Computed values

With r2SCAN+rVV10//rev-vdW-DF2, we obtain for the reaction Ru(chd)(CO)3(g) + O3(g) → Ru(s) + C6H6(g) + 3 CO2(g) + H2(g) (chd: 1,3-cyclohexadiene) (remark: this method missed its lab check, putting depositions too far uphill) a reaction energy from total electronic energies of -8.60 eV, a ΔG_rxn (200 °C, each gas at 1 bar) of -10.46 eV, a ΔG_rxn (300 °C, each gas at 1 bar) of -10.81 eV and a ΔG_rxn (400 °C, each gas at 1 bar) of -11.16 eV.
With B3LYP-D4/C-PCM, we obtain for the first saddle point along the reaction coordinate for Si–N cleavage by H2F3⁻ in water (SiCN modeled as a Si(CH3)(NH2)2-NHSiH3 cluster) (3 further explicit waters, etchant at 1 mol/L, associative path; at this point: Si-F forms) a length of the Si–N bond to the leaving group of 1.714 Å, an absolute value of the imaginary frequency of 110 1/cm, a forming Si–F bond distance of 2.327 Å and an attack angle relative to the bond to the leaving group of 78 deg.
Calculations on a C atom (in C5HCuF6O2; bonded to 3 F and C; one of 2 alike) of the adsorbed product of the step O-H* + Cu(hfac)2 → O-Cu(hfac)* + Hhfac on α-cristobalite SiO2(101) slab with single (Q3) silanols at a coverage of 4.9 nm⁻² (0.61 nm⁻² coverage) with r2SCAN ΔSCF on r2SCAN+rVV10 geometries (remark: not checked against measurements; the product may have lower forms) yield a C 1s chemical shift referenced to the carbon atom bonded to 4 H in the free CH4 molecule of 7.68 eV, a ΔBE_initial(C 1s) vs. C bonded to 4 H in CH4(g) of 8.68 eV and a final-state contribution to the C 1s core-level shift relative to C bonded to 4 H in gas-phase CH4 of -1.00 eV.
Calculations on an ordered monolayer of the carboxylic acid C7H5F9O2 (R-COOH → RCOO* + ½ H2, R = 1H,1H,2H,2H-perfluorohexyl) on (110) face of bare tantalum (Γ = 3.72 molecules nm⁻², 2/cell) with rev-vdW-DF2 (remark: a carboxylate has bent over, and binds through its carbon too) yield a total number of gauche linkages in the tails of 0 per cell, an average number of bonds between adsorbate and surface, Nb of 7.5 per molecule, an average adsorbate–substrate bond length d(O–Ta) of 2.18 Å and an average adsorbate–substrate bond length d(C–Ta) of 2.53 Å.
Calculations on interstitial Rh in β-Si3N4 (P63/m) (charge -2, spin 1/2, about C3h symmetry, nucleus: N with 3 Si at 1.73 to 1.74 Å, 6.0 Å from the atom with the most spin, mean of 6 alike) with DFT-HSE06 (remark: this charge is never the stable one) yield a ¹⁴N isotropic hyperfine coupling constant of 1.50 MHz, a dipolar hyperfine coupling T of ¹⁴N (A∥ = A_iso + 2T) of 0.08 MHz, a ¹⁴N quadrupole coupling constant e²qQ/h of -2.41 MHz, an EFG asymmetry parameter η of 0.07, a net unpaired spin inside the atomic Voronoi polyhedron of 0.003 electrons and a site-projected net spin of p character (PAW sphere) of 0.001 electrons.
Calculations on lateral P transport along the coincidence interface of the (111) face of Cu with the Si-terminated (111) face of 3C-SiC (surface cell ratio 13:9, misorientation 13.9°, ε1 = -1.4% and ε2 = -1.4% in SiC) with RPBE (remark: the same calculation in r2SCAN missed its lab check; an idealized interface) yield an energy of substitutional P above the most favourable P configuration there of 0.00 eV, an energy of the P–vacancy complex on Cu sites above the most stable P configuration there of 0.77 eV and a relative stability of the P interstitial/interstitialcy (energy above the lowest-energy P state there) of 1.67 eV.
Calculations on an O atom (in C11H10Co2O5; bonded to C, and to 2 W of the surface) of the adsorbed product of the step CCTBA → CO* + C11H10Co2O5* (CCTBA dissociates at its Co-C bond) on clean (110) surface of tungsten (0.88 nm⁻² coverage) with r2SCAN ΔSCF on r2SCAN+rVV10 geometries (remark: not checked against measurements; the product may have lower forms) yield a ΔEB(O 1s) + Φ(adsorbate-free surface), relative to gaseous Co2(CO)6(HC≡CtBu), O bonded to C of -3.20 eV, an initial-state part of the O 1s shift (relative to O bonded to C in gaseous CCTBA, after adding the adsorbate-free surface's work function) of -0.23 eV and a final-state (screening) part of the O 1s shift (relative to O bonded to C in gaseous CCTBA, after adding the adsorbate-free surface's work function) of -2.97 eV.
Calculations on a C atom (bonded to 2 H, C and S) of intact adsorbed EtSH on C-type (bixbyite) In2O3(111) without adsorbates (0.56 nm⁻² coverage) with HSE06 ΔSCF on r2SCAN+rVV10 geometries (remark: not checked against measurements; at best metastable, as a reacted form is lower) yield a carbon 1s core-level binding energy shift relative to C with 2 H, C and S neighbours in gaseous EtSH of -0.22 eV.
With DFT-HSE06, we obtain for substitutional titanium on the aluminum site (Ti_Al) in wurtzite aluminium nitride (P63mc) (charge 0, spin 1/2, about Cs symmetry, nucleus: Al with 4 N at 1.87 to 1.90 Å, 3.13 Å from the atom with the most spin, mean of 2 alike) a net unpaired spin inside the atomic Voronoi polyhedron of 0.003 electrons, an integrated s spin density inside the atomic PAW sphere of 0.001 electrons and a site-projected net spin of p character (PAW sphere) of 0.001 electrons.
Calculations on interstitial Ag in zinc-blende CdTe (F-43m) with DD-RSH-CAM + a hydrogenic model with r2SCAN's band mass (remark: a lower state may be missing; spin-orbit coupling matters here, and is left out; less sure for a partly filled d or f shell; this method missed its lab check) yield a trap level Et − Ev (0/+1) of 1.95 eV and a trap depth Ec − Et (0/+1) of 0.01 eV.
Calculations on SiH2I adsorbed on a silicon-terminated NbSi2(10-12) slab precovered with 5.2 iodine atoms per nm² (surface cell area 1.53 nm²) with r2SCAN+rVV10//rev-vdW-DF2 (remark: the same calculation in rev-vdW-DF2 missed its lab check on clean surfaces; the surface itself rearranges; an adsorbed state may be short-lived) yield a formation energy referenced to gas-phase SiH4, HI and H2 of -1.46 eV.
With transition-state theory on rev-vdW-DF2//r2SCAN+rVV10, we obtain for the etch step (*Si)3Si(OH) + HF(g) → (*Si)2SiF(OH) + *SiH (HF breaking the Si-Si back bond) on OH/Si(111) at 1 ML coverage (one OH on every topmost Si) (1.15 nm² surface cell) (remark: r2SCAN+rVV10 missed its lab check on barriers) a log₁₀ of the barrier-crossing rate (s⁻¹ per free site) from the gas phase at 250 °C and 1 Torr of -5.5, a log₁₀ of the barrier-crossing rate (s⁻¹ per free site) from the gas phase at 600 °C and 1 Torr of -2.2, a base-10 logarithm of the first-order rate constant in s⁻¹ for reaction of the adsorbed reactant at 25 °C of -13.5, a base-10 logarithm of the first-order rate constant in s⁻¹ for reaction of the adsorbed reactant at 250 °C of -2.2 and a base-10 logarithm of the first-order rate constant in s⁻¹ for reaction of the adsorbed reactant at 600 °C of 3.9.
With RPBE//rev-vdW-DF2, we obtain for Ni(PF3)4* ⟶ Ni(PF3)3* + PF3* on Ni/Si-terminated NiSi(111) with a CH3 areal density of 3.9 per nm² (surface cell area 1.54 nm²) (remark: the barrier may be too high, as the path starts above the reactants' lowest state; the clean surface was searched harder than the layer) a transition-state destabilization relative to the clean surface, both energies referenced to the gas (positive = less stable) of 0.99 eV.
With r2SCAN molecular dynamics, we obtain for the Ga knock-on in GaP (gallium monophosphide) (F-43m) (144-atom simulation box at 0 K, individual trajectory at recoil energy 13.1 eV, 4 bonded P neighbours, impulse along [0.27 -0.77 1] at 48° to the direction towards one of them, Ga atom 3.8 Å forward along the recoil axis and 0.9 Å off it) a time at which the potential energy reaches its maximum of 148.0 fs, a distance of the primary knock-on atom (PKA) from its initial position when the potential energy is highest of 3.68 Å, a minimum Ga–Ga distance reached in the cell of 2.13 Å, a minimum Ga–P pair separation r_min attained in the simulation box of 1.98 Å and a minimum P–P distance reached in the cell of 3.04 Å.
With r2SCAN+rVV10, we obtain for Pca2₁ HfO2 with 6.25% La on cation sites, compensated by vacancies on 1.56% of O sites ((001) epitaxial film, biaxial strain of -1%, alloy modelled by one Hf30La2O63 SQS, spatially uniform switching by oxygen transit through the metal planes, via Pbcm) (remark: this method missed its lab check; real films switch at far lower fields) an intrinsic Ec from the steepest slope of the path (forward) of 18.4 MV/cm and an ideal coercive field from the steepest point of the switching energy profile, backward of 17.4 MV/cm.
Calculations on a surface Ga atom (bonded to 3 As, and to Cl of the adsorbate; 0.4 Å below the adsorbate-free surface's top heavy atom) beside intact adsorbed AlMe2Cl on clean (110) surface of GaAs (0.74 nm⁻² coverage) with PBEsol ΔSCF on r2SCAN+rVV10 geometries (remark: its lab check passed, but had no case like this; its calibration, in a metal, may not carry over) yield a Ga 2p3/2 core ionization energy (relative to the vacuum level of the surface with no adsorbate, calibrated using one experimental peak) of 1121.78 eV.
With r2SCAN+rVV10, we obtain for Cl2 adsorbed on fluorinated rutile SnO2(110) with 4.7 terminal and 4.7 bridging F per nm² (coverage 0.78 × 10¹⁴ cm⁻², molecular state) (remark: the gap nearly closes, so it's sensitive to the cell and method) a deformation energy of the surface of 0.01 eV, a deformation energy of the adsorbate of 0.00 eV, an interaction energy between the distorted adsorbate and distorted surface of -0.36 eV, a nonlocal dispersion contribution to the adsorption energy of -0.19 eV, a ΔZPVE upon adsorption of 0.02 eV and a largest harmonic wavenumber of the adsorbed species of 545 1/cm.
Calculations on a Zn atom (bonded to 4 O; to 5 O without the defect; 3.22 Å from the defect) at an O vacancy holding two H (charge +2; as one H on metal and a hydroxyl; the missing O was bonded to 1 In and 2 Zn; nearest metals Zn at 1.9 Å, Zn at 2.0 Å, In at 2.2 Å, Zn at 2.7 Å and Zn at 3.1 Å) in amorphous In-Ga-Zn oxide (In:Ga:Zn = 5:1:6) with HSE06 on r2SCAN geometries (remark: such values missed their lab check; a learned potential made the glass) yield a C_Q (e²qQ/h) of ⁶⁷Zn of -18.1 MHz.
With r2SCAN+rVV10//rev-vdW-DF2, we obtain for the reaction CH* → C* + H* on Si-terminated tetragonal WSi2(112) precovered with 4.8 F per nm² (1.24 nm² cell) (remark: the same calculation in rev-vdW-DF2 missed its lab check on clean surfaces' barriers; the surface itself rearranges) a forward barrier Ea,fwd, referenced to the adsorbed reactant of 1.89 eV, a reverse activation energy relative to the separately adsorbed products of 0.71 eV and a transition-state destabilization relative to the clean surface, both energies referenced to the gas (positive = less stable) of -0.04 eV.
Calculations on aluminum impurity atoms dissolved in TaN (tantalum(III) nitride) (P-62m) (rich limits from the elemental reference phases or the onset of spontaneous vacancy formation, neglecting secondary compound phases) with RPBE on r2SCAN geometries (remark: the same calculation in r2SCAN missed its lab check; may not be converged with the cell's size; this route is in doubt) yield a Q (V_Ta mechanism, equilibrium, Ta-rich, from the most stable site) of 5.94 eV and an activation energy for Ta-vacancy-mediated diffusion at equilibrium under N-rich conditions, referenced to the most stable site of 3.97 eV.
With DD-RSH-CAM, we obtain for interstitial Li in Al7BN8 (Cm) (an ordered alloy) (remark: this charge state isn't settled) a Li–N nearest-neighbour bond length for charge -1 of 1.80 Å and a Li–N nearest-neighbour bond length for charge -3 of 1.82 Å.
Calculations on Zr(NMe2)4 adsorbed on hydroxylated wurtzite ZnO(0001), with 5.6 bridging OH per nm² (coverage 0.92 × 10¹⁴ cm⁻², molecular state) with RPBE-D3//r2SCAN+rVV10 (remark: not checked against measurements; the slab has an unscreened polarization field; a bond of the surface opens) yield an electronic adsorption energy ΔE_ads, exothermic negative of -3.31 eV.
Calculations on the carbon–lanthanum complex (C_O–La_Hf) in monoclinic hafnium(IV) oxide (P21/c) (charge -2, spin 1/2, on the O site with 4 Hf at a mean 2.20 Å, about C1 symmetry, nucleus: O with 3 Hf at 2.03 to 2.10 Å, 2.84 Å from the atom with the most spin) with r2SCAN on HSE06 geometries (remark: in a test radical the isotropic part was over 25% off the all-electron value) yield a ¹⁷O hyperfine coupling (Axx + Ayy + Azz)/3 of -6.84 MHz and a ¹⁷O anisotropic HFCC A_aniso (A∥ = A_iso + 2A_aniso) of -2.25 MHz.
Calculations on a C atom (in C2H5Zn; bonded to 2 H, C and Zn) of the adsorbed product of the step ZnEt2 → ZnEt* + Et* on clean (111) surface of platinum (0.94 nm⁻² coverage) with RPBE ΔSCF on r2SCAN+rVV10 geometries (remark: not checked against measurements; the program warned about the relaxation's electronic state; the product may have lower forms) yield a core-level C 1s binding-energy shift (relative to C bonded to 2 H, C and Zn in gaseous ZnEt2, after adding the adsorbate-free surface's work function) of -1.07 eV.